Relaxed structures from a DFT study of interstitial O near the interface of amorphous HfO2 on amorphous SiO2

They can include metastable forms and reference structures, such as a clean host or a free molecule. Learned potentials proposed many of the starting structures, and made any amorphous part.

A periodic cell (Hf40O151Si35, charge -1, net moment 1 μB), relaxed in r2SCAN:
226
Lattice="11 0 0 0 11 0 0 0 24.3671" pbc="T T T"
O 7.087 3.788 0.086
Hf 8.083 7.405 0.143
Si 7.985 2.423 0.203
O 0.643 8.786 0.265
Hf 3.206 10.802 0.304
O 1.204 3.319 0.534
O 6.912 1.334 0.862
Hf 4.336 7.666 0.902
O 9.331 2.845 1.066
Hf 10.605 4.673 1.095
Hf 10.749 10.305 1.242
O 1.511 0.334 1.349
O 6.26 8.049 1.256
O 8.749 5.825 1.371
O 9.023 8.8 1.405
Hf 7.184 10.079 1.481
O 8.885 0.351 1.712
O 3.939 0.911 1.893
O 3.355 9.28 1.904
Hf 2.302 2.281 2.105
O 0.653 5.91 2.241
O 4.408 3.36 2.422
O 3.523 6.716 2.479
Hf 5.756 1.933 2.692
O 0.396 8.876 2.705
O 5.75 10.753 2.882
O 7.48 2.995 2.95
Hf 9.343 1.873 3.107
O 0.417 2.119 3.096
Hf 7.937 4.999 3.118
O 2.129 4.007 3.159
O 9.848 4.196 3.215
Hf 1.762 7.588 3.251
O 7.623 9.301 3.335
O 10.119 10.759 3.262
O 6.018 5.505 3.527
Hf 9.496 8.53 3.482
Hf 3.656 10.505 3.524
Hf 3.95 4.99 3.604
O 2.572 1.129 3.964
Hf 0.465 4.997 4.229
O 8.362 6.758 4.213
O 8.041 0.734 4.388
O 10.941 7.115 4.415
O 2.741 8.816 4.512
O 5.412 1.642 4.649
O 2.22 6.052 4.689
Hf 6.604 10.243 4.822
Hf 1.092 1.88 5.106
O 9.978 2.236 5.198
O 4.612 10.245 5.244
O 3.997 3.915 5.347
O 7.657 4.456 5.354
O 6.137 8.279 5.375
O 9.377 9.095 5.437
O 4.542 6.34 5.548
Hf 6.587 6.326 5.452
O 1.348 3.813 5.649
O 0.328 0.118 5.806
Hf 9.198 0.305 6.033
O 10.231 5.221 5.974
Hf 4.14 8.389 6.12
Hf 9.864 7.213 6.199
Hf 4.49 2.197 6.339
Hf 9.033 3.604 6.497
Hf 2.813 5.167 6.555
O 2.491 1.636 6.666
O 7.293 10.639 6.687
O 8.021 6.732 6.979
O 8.392 1.808 7.153
O 0.473 7.955 7.158
O 2.751 9.713 7.384
Hf 0.776 9.989 7.367
O 4.914 0.56 7.55
O 3.201 7.007 7.455
O 5.954 2.881 7.609
O 9.759 10.373 7.819
O 3.446 3.691 7.948
O 5.092 8.747 7.895
O 0.058 3.02 7.955
O 1.29 5.464 7.992
Hf 6.803 0.962 8.219
O 5.77 5.75 8.186
O 8.813 4.24 8.416
Hf 1.856 2.223 8.517
O 0.899 0.448 8.779
Hf 1.723 7.353 8.807
Hf 7.768 6.011 8.883
Hf 4.032 10.334 8.94
Hf 5.114 4.002 9.23
Hf 10.823 4.604 9.168
O 9.776 6.48 9.205
Hf 4.913 7.361 9.33
O 3.364 1.271 9.512
O 0.438 8.911 9.54
O 6.125 10.432 9.589
O 8.437 1.133 9.67
O 3.197 8.49 9.677
O 6.964 7.592 9.788
Hf 10.069 10.838 9.772
O 3.712 5.83 9.931
O 5.97 2.198 10.077
O 6.909 4.616 10.191
O 1.388 3.524 10.265
O 1.034 6.232 10.475
Hf 7.971 2.914 10.595
O 9.076 9.266 10.659
Hf 10.398 7.649 10.844
O 9.843 3.706 10.857
O 4.001 3.656 11.015
Hf 7.065 9.34 10.977
O 10.79 0.905 11.226
O 5.145 8.317 11.298
O 3.921 10.586 11.259
Hf 4.216 1.676 11.379
Hf 2.581 5.062 11.435
Hf 0.271 2.64 11.882
O 8.974 6.633 11.891
Si 4.194 9.301 12.191
O 7.335 10.879 12.169
O 2.373 1.899 12.321
O 7.848 2.437 12.462
O 0.356 7.889 12.534
O 5.424 1.56 12.922
Si 6.988 1.18 13.047
O 1.028 4.37 12.967
O 3.477 5.921 12.988
O 7.263 8.211 12.988
O 2.924 8.707 12.994
Si 8.4 7.059 13.312
O 5.208 9.736 13.419
Si 1.857 1.459 13.825
O 0.336 1.957 13.786
O 1.987 10.887 14.004
Si 0.065 7.625 14.087
O 7.709 5.867 14.155
Si 6.165 8.67 14.152
O 9.649 4.169 14.254
O 9.462 7.81 14.289
Si 0.245 4.584 14.415
Si 4.311 6.049 14.352
O 5.36 7.307 14.421
Si 2.31 9.371 14.352
O 7.415 0.917 14.586
O 5.056 4.618 14.587
O 0.429 6.167 14.646
O 2.808 2.208 14.879
O 0.97 8.675 14.906
Si 8.402 4.765 15.126
O 7.038 9.383 15.318
O 3.401 9.316 15.545
O 7.216 3.817 15.735
O 3.446 6.296 15.722
O 0.704 3.92 15.817
Si 7.655 10.857 15.752
Si 5.599 3.927 15.954
O 9.21 10.93 16.234
O 4.944 2.474 16.284
Si 3.389 2.029 16.371
O 9.128 5.455 16.392
O 0.297 1.469 16.85
O 3.079 0.538 16.879
Si 3.36 9.968 17.02
O 6.851 0.298 17.077
Si 0.887 2.982 17.113
O 5.067 4.856 17.196
Si 4.176 6.226 17.174
Si 9.99 0.694 17.441
O 2.491 2.949 17.365
O 5.264 7.399 17.431
O 4.764 9.884 17.73
O 2.356 9.109 17.945
Si 8.899 5.75 17.953
O 7.553 6.554 18.148
O 9.133 1.854 18.219
Si 6.169 10.404 18.215
O 3.061 6.495 18.319
O 0.15 3.508 18.466
O 10.131 6.631 18.483
Si 6.407 7.549 18.569
O 7.006 9.056 18.552
O 10.334 10.609 18.593
O 8.703 4.381 18.777
Si 2.57 7.899 19.012
Si 9.676 3.139 19.063
O 5.961 0.292 19.524
O 1.171 7.636 19.694
Si 10.63 7.279 19.867
O 5.878 7.142 20.046
Si 9.868 10.256 20.11
O 3.612 8.389 20.167
O 9.846 8.648 20.245
O 8.394 10.812 20.461
Si 6.988 0.558 20.726
O 9.654 2.888 20.674
O 7.178 2.147 20.814
O 10.43 6.197 21.059
Si 4.698 7.583 21.069
O 10.915 10.966 21.119
Si 8.343 2.901 21.642
O 3.93 6.302 21.681
O 7.826 4.386 21.998
O 6.285 0.026 22.068
O 5.366 8.546 22.204
O 1.027 1.947 22.526
O 1.074 7.535 22.457
Si 0.448 0.415 22.576
Si 10.693 6.623 22.611
O 5.235 4.283 22.677
O 2.632 4.147 22.775
Si 3.899 5.186 22.874
O 1.761 10.366 22.859
O 8.514 2.095 23.05
Si 6.073 9.761 23.022
O 9.458 7.49 23.137
Si 6.719 4.707 23.156
Si 1.594 8.737 23.381
Si 1.977 2.847 23.502
O 6.789 6.252 23.53
O 10.842 5.378 23.636
O 10.447 0.151 23.775
O 3.142 8.653 23.846
O 7.457 9.364 23.769
O 3.076 1.823 24.122
O 3.951 5.989 24.267
O 5.186 10.228 24.316

A periodic cell (Hf40O151Si35, charge +2), relaxed in r2SCAN:
226
Lattice="11 0 0 0 11 0 0 0 24.3671" pbc="T T T"
O 7.017 3.705 0.091
Si 7.949 2.376 0.209
Hf 8.059 7.336 0.187
Hf 3.334 10.829 0.208
O 0.622 8.939 0.353
O 1.234 3.227 0.537
O 6.962 1.262 0.934
Hf 4.314 7.668 0.912
O 1.566 0.332 1.096
O 9.283 2.788 1.092
Hf 10.573 4.606 1.147
O 6.238 8.018 1.258
O 8.734 5.799 1.509
O 9.026 8.684 1.477
Hf 7.23 10.061 1.522
Hf 10.811 10.425 1.57
O 8.971 0.167 1.938
O 3.931 0.885 1.87
O 3.345 9.289 1.903
Hf 2.179 2.087 2.1
O 0.651 5.825 2.299
O 4.101 3.362 2.527
O 3.46 6.708 2.482
Hf 5.618 1.951 2.697
O 0.113 1.254 2.879
O 5.799 10.777 2.934
O 7.346 2.988 2.995
O 0.247 9.093 2.976
Hf 9.206 1.881 3.142
O 9.798 4.081 3.246
Hf 7.889 4.946 3.245
Hf 1.69 7.575 3.304
O 7.536 9.13 3.347
O 1.425 3.37 3.454
Hf 9.311 8.226 3.459
Hf 3.719 10.437 3.534
Hf 4.03 5.081 3.689
O 5.981 5.483 3.653
O 2.476 0.943 3.905
Hf 0.359 4.955 4.345
O 8.348 6.638 4.343
O 8.18 0.568 4.372
O 10.934 7.08 4.432
O 2.769 8.738 4.511
O 5.309 1.673 4.621
O 2.197 5.934 4.589
Hf 6.657 10.086 4.891
Hf 1.118 1.907 5.069
O 10.017 2.288 5.175
O 3.858 3.862 5.314
O 9.305 9.064 5.333
O 4.675 10.173 5.257
O 7.66 4.408 5.457
O 6.152 8.151 5.477
O 4.479 6.267 5.591
O 0.299 0.109 5.749
O 1.287 3.859 5.839
Hf 6.55 6.196 5.769
O 10.191 5.268 6.042
Hf 9.212 0.286 6.104
Hf 4.139 8.36 6.179
Hf 9.872 7.281 6.269
Hf 4.461 2.2 6.366
O 2.439 1.631 6.635
Hf 9.095 3.582 6.614
Hf 2.788 5.154 6.617
O 7.301 10.623 6.717
O 8.078 6.795 7.078
O 0.508 8.009 7.146
O 8.395 1.796 7.162
Hf 0.827 10.047 7.342
O 2.785 9.717 7.384
O 4.904 0.559 7.547
O 3.184 7.011 7.48
O 5.942 2.888 7.585
O 9.785 10.289 7.804
O 0.012 3.071 7.94
O 3.451 3.678 7.934
O 5.102 8.747 7.922
O 1.283 5.486 8.03
O 5.872 5.773 8.037
Hf 6.779 0.983 8.262
Hf 1.838 2.249 8.54
O 8.803 4.237 8.505
O 0.853 0.503 8.739
Hf 1.703 7.387 8.833
Hf 7.816 6.053 8.975
Hf 4.05 10.322 8.979
Hf 10.832 4.633 9.243
O 9.828 6.505 9.221
Hf 5.128 4.01 9.254
Hf 4.923 7.358 9.362
O 3.344 1.266 9.486
O 0.458 8.942 9.563
O 6.117 10.456 9.61
O 8.446 1.155 9.664
O 3.206 8.471 9.686
O 6.957 7.614 9.811
Hf 10.061 10.841 9.78
O 3.814 5.771 9.919
O 5.981 2.215 10.038
O 6.869 4.657 10.203
O 1.382 3.511 10.259
O 1.079 6.243 10.504
Hf 7.976 2.945 10.599
O 9.074 9.275 10.671
O 9.851 3.718 10.896
Hf 10.421 7.686 10.894
O 3.992 3.629 11.005
Hf 7.065 9.357 11.033
O 10.815 0.899 11.207
O 3.894 10.569 11.249
O 5.137 8.319 11.29
Hf 4.173 1.657 11.4
Hf 2.608 5.056 11.481
Hf 0.267 2.624 11.93
O 8.974 6.642 11.864
Si 4.185 9.29 12.202
O 7.368 10.918 12.164
O 2.361 1.887 12.336
O 7.838 2.47 12.456
O 0.371 7.898 12.567
O 5.418 1.566 12.886
Si 6.986 1.209 13.049
O 1.072 4.356 12.977
O 3.514 5.909 13.002
O 7.281 8.213 12.983
O 2.933 8.685 13.014
Si 8.407 7.041 13.307
O 5.236 9.741 13.386
O 0.339 1.935 13.808
Si 1.862 1.435 13.856
O 1.997 10.863 13.991
O 7.724 5.838 14.131
Si 0.077 7.617 14.125
Si 6.179 8.677 14.154
O 9.69 4.176 14.258
O 9.47 7.776 14.291
Si 0.284 4.581 14.441
Si 4.35 6.041 14.379
O 5.381 7.313 14.411
Si 2.315 9.353 14.375
O 7.371 0.952 14.588
O 5.096 4.612 14.598
O 0.481 6.162 14.655
O 2.828 2.177 14.892
O 0.97 8.676 14.938
Si 8.429 4.761 15.13
O 7.05 9.405 15.303
O 3.413 9.301 15.556
O 7.258 3.802 15.737
Si 7.652 10.883 15.74
O 0.733 3.906 15.837
O 3.502 6.293 15.755
Si 5.64 3.906 15.961
O 9.22 10.974 16.158
O 4.987 2.448 16.264
Si 3.436 2.009 16.381
O 9.139 5.478 16.393
O 0.343 1.445 16.841
O 3.137 0.521 16.906
Si 3.387 9.947 17.035
O 6.872 0.296 17.088
Si 0.937 2.956 17.125
O 5.105 4.816 17.215
Si 4.252 6.208 17.2
Si 10.019 0.671 17.387
O 2.54 2.931 17.371
O 5.391 7.337 17.429
O 4.805 9.81 17.717
Si 8.981 5.718 17.974
O 2.374 9.109 17.977
Si 6.195 10.37 18.201
O 9.192 1.792 18.25
O 7.684 6.558 18.287
O 3.157 6.519 18.357
O 0.212 3.449 18.5
O 10.261 6.543 18.5
O 7.074 9.052 18.544
O 10.317 10.499 18.477
Si 6.495 7.538 18.592
O 8.768 4.331 18.766
Si 2.627 7.906 19.041
Si 9.73 3.09 19.072
O 5.969 0.233 19.533
O 1.256 7.6 19.782
Si 10.713 7.221 19.882
Si 9.867 10.185 19.991
O 5.931 7.177 20.075
O 3.66 8.439 20.196
O 9.915 8.599 20.243
O 8.434 10.761 20.446
Si 7.02 0.503 20.703
O 9.681 2.848 20.699
O 7.199 2.091 20.819
O 10.942 10.996 20.95
O 10.475 6.162 21.099
Si 4.735 7.598 21.069
Si 8.355 2.855 21.639
O 3.939 6.322 21.664
O 7.828 4.327 22.028
O 6.366 10.967 22.077
Si 0.616 0.494 22.276
O 5.383 8.5 22.282
O 1.12 2.003 22.419
O 1.032 7.501 22.61
O 5.207 4.274 22.671
Si 10.661 6.559 22.656
O 2.617 4.207 22.8
O 1.694 10.347 22.771
Si 3.904 5.222 22.854
Si 6.144 9.714 23.032
O 8.519 2.041 23.068
Si 6.698 4.649 23.156
O 9.432 7.426 23.187
Si 1.543 8.769 23.411
Si 2.054 2.863 23.482
O 10.506 0.447 23.615
O 6.794 6.177 23.581
O 10.793 5.317 23.703
O 7.513 9.325 23.825
O 10.044 10.192 23.78
O 3.09 8.719 23.872
O 3.17 1.791 23.969
O 3.949 6.029 24.251
O 5.262 10.203 24.333

A periodic cell (Hf40O151Si35), relaxed in r2SCAN:
226
Lattice="11 0 0 0 11 0 0 0 24.3671" pbc="T T T"
O 7.006 3.679 0.079
Si 7.973 2.372 0.194
Hf 8.011 7.318 0.194
Hf 3.339 10.759 0.262
O 1.182 3.239 0.534
O 1.034 8.507 0.799
O 7.029 1.246 0.946
Hf 4.342 7.591 0.909
O 9.298 2.788 1.078
Hf 10.575 4.598 1.157
O 1.58 0.221 1.269
O 6.246 8.013 1.26
Hf 10.806 10.216 1.326
O 8.694 5.76 1.478
O 9.045 8.626 1.458
Hf 7.265 10.08 1.503
O 9.073 0.111 1.924
O 3.956 0.895 1.893
O 3.512 9.301 1.861
Hf 2.185 2.083 2.078
O 0.627 5.869 2.28
O 4.182 3.377 2.512
O 3.43 6.705 2.459
Hf 5.646 1.956 2.711
O 5.826 10.799 2.928
O 0.201 1.512 2.966
O 7.384 2.99 2.986
O 0.158 9.178 3.047
Hf 9.258 1.865 3.093
Hf 1.597 7.645 3.129
O 9.82 4.111 3.237
Hf 7.888 4.944 3.234
O 7.533 9.153 3.322
O 1.591 3.522 3.398
Hf 9.314 8.284 3.473
Hf 3.704 10.454 3.516
O 5.963 5.484 3.632
Hf 3.974 5.07 3.661
O 2.536 1.014 3.938
O 8.199 0.569 4.338
Hf 0.392 5.005 4.325
O 8.327 6.658 4.332
O 10.912 7.11 4.405
O 2.736 8.758 4.415
O 5.368 1.688 4.646
O 2.187 5.996 4.58
Hf 6.649 10.115 4.861
Hf 1.107 1.99 4.996
O 9.982 2.314 5.185
O 4.66 10.185 5.232
O 3.876 3.886 5.321
O 7.639 4.42 5.447
O 6.131 8.178 5.434
O 9.265 9.086 5.362
O 4.47 6.29 5.573
O 0.283 0.167 5.693
Hf 6.531 6.226 5.693
O 1.264 3.883 5.819
O 10.177 5.297 6.031
Hf 9.197 0.341 6.08
Hf 4.099 8.364 6.114
Hf 9.841 7.292 6.249
Hf 4.444 2.207 6.344
O 2.423 1.646 6.621
Hf 9.084 3.614 6.578
Hf 2.749 5.163 6.577
O 7.288 10.658 6.695
O 8.043 6.794 7.059
O 0.47 8.042 7.141
O 8.365 1.833 7.156
Hf 0.821 10.086 7.245
O 2.77 9.719 7.335
O 3.146 7.026 7.449
O 4.885 0.564 7.53
O 5.913 2.895 7.591
O 9.796 10.325 7.773
O 3.419 3.698 7.935
O 5.074 8.743 7.875
O 10.998 3.049 8.005
O 1.252 5.509 8.029
O 5.829 5.773 8.061
Hf 6.762 0.987 8.232
Hf 1.827 2.252 8.5
O 8.792 4.243 8.493
O 0.888 0.467 8.705
Hf 1.673 7.412 8.802
Hf 7.787 6.039 8.945
Hf 4.02 10.339 8.932
Hf 5.109 4.015 9.231
Hf 10.821 4.632 9.232
O 9.791 6.505 9.238
Hf 4.903 7.372 9.322
O 3.331 1.276 9.492
O 8.432 1.127 9.649
O 0.426 8.945 9.589
O 6.09 10.445 9.584
O 3.186 8.491 9.659
Hf 10.085 10.809 9.742
O 6.936 7.604 9.803
O 3.791 5.792 9.915
O 5.967 2.207 10.042
O 6.865 4.638 10.191
O 1.388 3.54 10.271
O 1.067 6.272 10.503
Hf 7.977 2.925 10.568
O 9.056 9.269 10.654
O 9.841 3.713 10.898
Hf 10.409 7.679 10.892
O 3.992 3.64 11.004
Hf 7.048 9.357 10.99
O 10.824 0.91 11.157
O 5.122 8.323 11.287
O 3.889 10.579 11.255
Hf 4.194 1.665 11.376
Hf 2.596 5.067 11.443
Hf 0.274 2.626 11.895
O 8.984 6.634 11.907
Si 4.179 9.301 12.197
O 7.34 10.894 12.161
O 2.372 1.885 12.329
O 7.844 2.446 12.432
O 0.354 7.938 12.574
O 5.422 1.565 12.899
Si 6.99 1.196 13.038
O 1.049 4.36 12.968
O 3.493 5.91 12.996
O 7.27 8.213 12.98
O 2.932 8.692 13.023
Si 8.405 7.062 13.33
O 5.217 9.744 13.401
Si 1.86 1.438 13.836
O 0.334 1.928 13.782
O 1.994 10.868 14.013
Si 0.067 7.637 14.123
Si 6.169 8.677 14.144
O 7.721 5.87 14.175
O 9.667 4.174 14.258
O 9.462 7.812 14.314
Si 0.263 4.587 14.417
Si 4.332 6.046 14.362
O 5.367 7.314 14.408
Si 2.321 9.357 14.385
O 7.423 0.931 14.575
O 5.083 4.619 14.593
O 0.446 6.169 14.641
O 2.813 2.183 14.888
O 0.982 8.669 14.953
Si 8.424 4.767 15.141
O 7.046 9.394 15.301
O 3.415 9.309 15.575
O 7.242 3.811 15.742
O 3.483 6.296 15.742
Si 7.657 10.867 15.743
O 0.725 3.915 15.814
Si 5.624 3.917 15.957
O 9.209 10.931 16.238
O 4.966 2.463 16.268
Si 3.414 2.016 16.375
O 9.155 5.453 16.409
O 0.317 1.46 16.833
O 3.12 0.529 16.907
O 6.832 0.292 17.059
Si 0.913 2.971 17.107
Si 3.377 9.956 17.054
O 5.094 4.834 17.208
Si 4.232 6.222 17.187
Si 10.026 0.67 17.436
O 2.515 2.941 17.363
O 5.36 7.362 17.418
O 4.776 9.842 17.777
Si 8.967 5.72 17.981
O 2.365 9.107 17.987
O 7.66 6.566 18.229
Si 6.194 10.381 18.209
O 9.18 1.804 18.262
O 3.135 6.517 18.343
O 0.183 3.481 18.471
O 10.242 6.537 18.523
O 7.057 9.05 18.542
Si 6.472 7.537 18.582
O 10.411 10.563 18.562
O 8.734 4.339 18.777
Si 9.716 3.108 19.078
Si 2.622 7.902 19.052
O 6.033 0.262 19.53
O 1.253 7.591 19.788
Si 10.708 7.219 19.904
O 5.912 7.136 20.052
Si 9.955 10.195 20.074
O 3.666 8.412 20.197
O 9.903 8.593 20.227
O 8.513 10.809 20.449
Si 7.09 0.528 20.701
O 9.705 2.889 20.701
O 7.24 2.122 20.792
O 10.497 6.161 21.117
Si 4.743 7.581 21.083
O 0.048 10.869 21.089
Si 8.375 2.888 21.643
O 3.953 6.308 21.696
O 7.825 4.356 22.025
O 6.435 10.98 22.058
O 5.443 8.522 22.223
Si 0.586 0.362 22.504
O 1.131 1.886 22.484
O 5.205 4.226 22.634
Si 10.636 6.556 22.685
O 0.977 7.526 22.699
O 2.611 4.135 22.771
Si 3.894 5.162 22.858
Si 6.168 9.736 23.018
O 8.527 2.071 23.051
O 1.728 10.264 23.053
Si 6.679 4.631 23.154
O 9.36 7.373 23.164
Si 2.015 2.822 23.508
O 6.722 6.159 23.592
O 10.462 0.361 23.721
O 10.773 5.299 23.703
Si 1.608 8.627 23.657
O 10.242 9.881 23.733
O 3.227 8.608 23.83
O 7.501 9.312 23.834
O 3.11 1.8 24.129
O 3.935 5.915 24.276
O 5.279 10.293 24.271

A periodic cell (Hf40O151Si35, net moment 2 μB), relaxed in r2SCAN:
226
Lattice="11 0 0 0 11 0 0 0 24.3671" pbc="T T T"
O 7.063 3.69 0.105
Si 8.034 2.374 0.193
Hf 8.079 7.383 0.151
Hf 3.231 10.781 0.285
O 0.728 8.681 0.356
O 1.195 3.307 0.534
O 7.053 1.222 0.893
Hf 4.324 7.631 0.912
O 9.366 2.811 1.063
Hf 10.624 4.685 1.098
Hf 10.79 10.22 1.21
O 1.5 0.288 1.343
O 8.755 5.769 1.323
O 6.249 8.064 1.286
O 9.019 8.757 1.47
Hf 7.193 10.031 1.52
O 9.049 0.288 1.864
O 3.934 0.889 1.877
O 3.346 9.27 1.881
Hf 2.297 2.265 2.095
O 0.593 5.981 2.272
O 4.362 3.314 2.426
O 3.459 6.726 2.481
Hf 5.748 1.905 2.675
O 7.469 2.972 2.913
O 0.312 9.021 2.866
O 5.738 10.741 2.877
Hf 7.889 4.973 3.046
O 0.42 2.017 3.081
Hf 9.381 1.958 3.128
O 2.058 4.001 3.131
O 9.845 4.184 3.208
Hf 1.699 7.608 3.263
O 5.966 5.48 3.445
O 7.608 9.318 3.403
Hf 3.626 10.489 3.509
Hf 3.901 4.977 3.573
Hf 9.434 8.473 3.598
O 9.854 10.817 3.771
O 2.602 1.151 3.969
O 8.281 6.74 4.076
Hf 0.426 5.027 4.275
O 8.019 0.768 4.358
O 10.91 7.113 4.515
O 2.731 8.81 4.497
O 5.496 1.636 4.644
O 2.204 6.064 4.67
Hf 6.545 10.251 4.86
Hf 1.116 1.895 5.127
O 10 2.267 5.197
O 4.573 10.269 5.234
O 3.984 3.907 5.307
O 7.624 4.448 5.276
O 6.097 8.296 5.346
Hf 6.585 6.346 5.361
O 1.349 3.837 5.649
O 4.547 6.327 5.552
O 9.345 8.973 5.576
O 0.395 0.125 5.862
Hf 9.27 0.239 6.028
O 10.194 5.206 6.01
Hf 4.12 8.4 6.135
Hf 4.516 2.212 6.314
Hf 9.921 7.188 6.42
Hf 8.964 3.603 6.472
Hf 2.834 5.186 6.554
O 2.525 1.676 6.667
O 7.337 10.613 6.668
O 7.946 6.675 6.941
O 8.425 1.768 7.097
O 0.592 7.971 7.202
O 2.837 9.801 7.312
Hf 0.871 9.988 7.426
O 4.975 0.589 7.505
O 3.217 7.026 7.47
O 6.019 2.891 7.563
O 9.822 10.405 7.826
O 3.491 3.725 7.931
O 5.118 8.758 7.885
O 0.078 2.994 7.958
O 1.304 5.46 7.969
Hf 6.859 0.958 8.201
O 5.695 5.746 8.297
O 8.798 4.235 8.393
Hf 1.881 2.25 8.533
O 0.987 0.444 8.84
Hf 7.728 6.017 8.879
Hf 1.787 7.303 8.916
Hf 4.077 10.398 8.924
O 9.763 6.559 8.979
Hf 10.812 4.607 9.119
Hf 5.18 3.927 9.187
Hf 4.883 7.412 9.336
O 3.45 1.35 9.492
O 8.479 1.141 9.645
O 3.193 8.634 9.627
O 0.459 8.896 9.562
O 6.152 10.45 9.556
O 6.948 7.61 9.774
Hf 10.11 10.85 9.791
O 3.426 6.092 9.973
O 6.021 2.186 10.058
O 6.939 4.595 10.184
O 1.396 3.526 10.255
O 0.872 6.153 10.46
Hf 8.008 2.907 10.599
O 9.07 9.29 10.634
O 9.854 3.745 10.831
Hf 10.348 7.634 10.784
O 4.031 3.753 10.943
Hf 7.065 9.361 10.969
O 10.781 0.937 11.246
O 5.124 8.372 11.277
O 3.958 10.666 11.269
Hf 4.22 1.745 11.395
Hf 2.541 5.082 11.455
O 8.89 6.626 11.782
Hf 0.266 2.681 11.885
Si 4.191 9.36 12.188
O 7.316 10.898 12.158
O 2.389 1.984 12.322
O 7.9 2.434 12.466
O 0.329 7.84 12.46
O 5.451 1.63 12.91
O 7.227 8.207 12.95
O 2.9 8.753 12.949
O 1.014 4.407 12.967
O 3.464 5.924 13.004
Si 7.005 1.201 13.05
Si 8.354 7.032 13.232
O 5.197 9.753 13.434
Si 1.871 1.51 13.826
O 0.347 1.994 13.784
Si 0.039 7.63 14.025
O 2.021 10.938 13.962
O 7.681 5.836 14.079
Si 6.16 8.674 14.146
O 9.43 7.776 14.193
O 9.655 4.196 14.251
Si 2.276 9.408 14.31
Si 0.245 4.62 14.428
Si 4.304 6.053 14.368
O 5.354 7.315 14.427
O 7.413 0.918 14.586
O 5.048 4.621 14.596
O 0.438 6.206 14.647
O 0.899 8.743 14.805
O 2.821 2.245 14.884
Si 8.386 4.782 15.099
O 7.061 9.38 15.295
O 3.331 9.304 15.528
O 7.218 3.825 15.722
O 3.449 6.299 15.743
Si 7.679 10.85 15.743
O 0.709 3.952 15.824
Si 5.601 3.925 15.958
O 9.242 10.931 16.201
O 4.956 2.468 16.29
Si 3.397 2.035 16.377
O 9.089 5.518 16.353
O 0.31 1.486 16.83
O 3.066 0.54 16.863
Si 3.352 9.969 16.998
O 6.905 0.281 17.088
Si 0.898 2.997 17.11
O 5.074 4.851 17.205
Si 4.18 6.218 17.195
Si 10.01 0.697 17.416
O 2.502 2.958 17.369
O 5.269 7.388 17.462
O 4.791 9.895 17.638
Si 8.907 5.761 17.93
O 2.387 9.114 17.969
O 9.148 1.846 18.205
O 7.582 6.578 18.187
Si 6.171 10.401 18.201
O 3.064 6.49 18.341
O 0.159 3.51 18.467
O 10.166 6.605 18.462
Si 6.408 7.54 18.601
O 6.981 9.055 18.597
O 10.359 10.606 18.566
O 8.706 4.374 18.724
Si 9.678 3.14 19.039
Si 2.584 7.898 19.03
O 5.946 0.297 19.509
O 1.178 7.646 19.711
Si 10.637 7.271 19.847
O 5.883 7.107 20.074
Si 9.871 10.242 20.071
O 3.626 8.376 20.195
O 9.832 8.635 20.208
O 8.406 10.824 20.417
Si 6.991 0.547 20.699
O 9.643 2.905 20.656
O 7.17 2.136 20.83
O 10.421 6.197 21.05
Si 4.707 7.559 21.093
O 10.916 10.927 21.109
Si 8.347 2.891 21.637
O 3.93 6.283 21.712
O 7.817 4.362 22.04
O 6.323 10.985 22.049
O 5.395 8.507 22.236
O 1.059 7.522 22.468
Si 0.427 0.355 22.57
O 0.981 1.893 22.566
Si 10.682 6.603 22.601
O 5.217 4.248 22.712
O 2.613 4.114 22.769
Si 3.881 5.155 22.889
O 1.739 10.314 22.893
O 8.564 2.073 23.039
Si 6.098 9.743 23.024
Si 6.703 4.654 23.195
O 9.456 7.473 23.153
Si 1.618 8.684 23.405
Si 1.954 2.819 23.5
O 10.852 5.366 23.633
O 6.771 6.191 23.615
O 10.422 0.013 23.762
O 3.175 8.618 23.831
O 7.471 9.347 23.803
O 3.056 1.799 24.121
O 3.92 5.946 24.294
O 5.196 10.246 24.297
